Computed values

When Cu (fcc) sigma-3 (111)[1-10] symmetric tilt grain boundary containing W (solute coverage of one atom per 0.66 nm²) is calculated with PBEsol (remark: the same calculation in r2SCAN missed its lab check), the lowest segregation energy, referenced to a substitutional site in bulk Cu (negative values favour segregation) is -0.03 eV.
When Cl at the coincidence interface of Cu(111) with Ta-terminated WC-type TaN(0001) (one solute atom per 0.66 nm², matched at 4:3 surface cells, rotated by 30°, TaN strained by -0.6% and -0.6%) is calculated with r2SCAN (remark: not checked against measurements; an idealized interface, with no sites tried inside the TaN), the lowest segregation energy, referenced to a substitutional site in bulk Cu (negative values favour segregation) is -0.53 eV.
We ran r2SCAN on Cl at the coincidence interface of Cu(111) with β-Si3N4(0001) (substituting on the most open Cu site, one solute atom per 0.50 nm², matched at 9:1 surface cells, rotated by 0°, Si3N4 strained by -0.3% and -0.3%) (remark: not checked against measurements; an idealized interface, with no sites tried inside the Si3N4) and found that its E_seg relative to a substitutional site in bulk Cu (negative if bound) is -1.53 eV.